DFT results

Formula & Symmetry & Theory & Compression modulus [GPa] & expt. \\
\hline
rock salt yttrium arsenide & - & r2SCAN+rVV10 & 84 & - \\
hexagonal Li-Sr-Cd compound LiSrCd$_4$ & P6/mmm & r2SCAN & 36 & - \\
rhombohedral zirconium selenide (Zr$_2$Se$_3$) & R$\bar{3}$ & r2SCAN & 68 & - \\
YMg3Rh & P21/m & r2SCAN & 56 & - \\
hexagonal cesium lanthanum telluride (CsLa$_3$Te$_4$) & P6$_3$/mmc & r2SCAN+rVV10 & 39 & - \\
tetragonal lanthanum manganese iron silicide (LaMnFeSi$_2$) & I$\bar{4}$m2 & r2SCAN & 92 & - \\
K4BeAs2 & R-3m & r2SCAN & 17 & - \\
monoclinic La-Mg-Tl compound La$_3$Mg$_7$Tl$_4$ & C2/m & r2SCAN & 47 & - \\
orthorhombic lanthanum rhodium selenide (LaRhSe$_3$) & Pnma & r2SCAN & 85 & - \\
orthorhombic Ge$_2$S$_3$ & Pnma & r2SCAN+rVV10 & 30 & - \\
tetragonal Sc-Ni-Zn compound Sc$_2$Ni$_2$Zn & P4/m & r2SCAN & 108 & - \\
Pd4AuB & C2/m & r2SCAN & 168 & - \\
211 MAX phase Ti$_2$AlC & - & r2SCAN & 147 & bulk modulus 144 GPa (MAX phase) \\
tetragonal ZnAlBS$_4$ & I$\bar{4}$ & r2SCAN+rVV10 & 70 & - \\
orthorhombic Y-Fe-Al compound YFe$_2$Al$_{10}$ & Cmcm & r2SCAN & 102 & - \\
In7AlP8 & F-43m & r2SCAN+rVV10 & 73 & - \\
CaAsP2 & P-1 & r2SCAN & 52 & - \\
orthorhombic Pd-Cu-Al compound PdCu$_5$Al$_2$ & Pbam & r2SCAN & 157 & - \\
rhombohedral Zn-Al compound Zn$_4$Al & R$\bar{3}$m & r2SCAN & 88 & - \\
cubic potassium sodium copper fluoride (K$_2$NaCuF$_6$) & Fm$\bar{3}$m & r2SCAN+U & 53 & - \\
V10Ge3Si3 & Fmm2 & r2SCAN & 156 & - \\
rhombohedral Ca$_3$WO$_6$ (tricalcium tungstate) & R$\bar{3}$ & r2SCAN+rVV10 & 122 & - \\
rhombohedral barium zinc oxide (Ba$_3$ZnO$_4$) & R$\bar{3}$c & r2SCAN & 77 & - \\
monoclinic La$_2$Be$_2$O$_5$ (lanthanum beryllate) & C2/c & r2SCAN & 153 & - \\
orthorhombic Sc$_7$Ge$_2$Te$_2$ & Imm2 & r2SCAN & 76 & - \\
tetragonal Fe-Pd-Pt compound FePd$_2$Pt$_5$ & P4/mmm & r2SCAN & 232 & - \\
Magnéli phase V$_5$O$_9$ & - & r2SCAN+U & 194 & - \\
orthorhombic Ca-Pt-Cu compound Ca$_2$Pt$_2$Cu & Immm & r2SCAN & 92 & - \\
tetragonal Sc-Mg-Zr compound Sc$_3$Mg$_2$Zr & P4/mmm & r2SCAN+rVV10 & 58 & - \\
cubic PdGeSe & P2$_1$3 & r2SCAN+rVV10 & 114 & - \\
cubic strontium niobium oxide (Sr$_3$Nb$_4$O$_{12}$) & Im$\bar{3}$m & r2SCAN & 172 & - \\
CdP4 & P21/c & r2SCAN+rVV10 & 68 & - \\